single Mn atom adsorbed on Cu(111) at a biaxial strain of −3%
functional: RPBE
remark: the same calculation in r2SCAN+rVV10 missed its lab check on metal adatoms
energy change on adsorbing an isolated atom on the surface (negative if bound): -1.927 eV

single Ta atom adsorbed on Pt(111) at a biaxial strain of −1.5%
functional: PBEsol
remark: the same calculation in r2SCAN+rVV10 missed its lab check on metal adatoms
energy change on adsorbing an isolated atom on the surface (negative if bound): -8.498 eV

a single Co adatom on Rh(111) under 3% of biaxial tension
functional: PBEsol
remark: the same calculation in r2SCAN+rVV10 missed its lab check on metal adatoms
energy change on adsorbing an isolated atom on the surface (negative if bound): -4.614 eV

a single Ti adatom on Au(111) under 1.5% of biaxial compression
functional: r2SCAN+rVV10
remark: this method missed its lab check on metal adatoms; the adatom is metastable, as it's lower once it enters or rearranges the surface
energy change on adsorbing an isolated atom on the surface (negative if bound): -3.562 eV

single Mn atom adsorbed on Mo(211)
functional: RPBE
remark: the same calculation in r2SCAN+rVV10 missed its lab check on metal adatoms
energy change on adsorbing an isolated atom on the surface (negative if bound): -3.185 eV

single Pb atom adsorbed on Ta(110)
functional: r2SCAN+rVV10
remark: this method missed its lab check on metal adatoms
energy change on adsorbing an isolated atom on the surface (negative if bound): -4.023 eV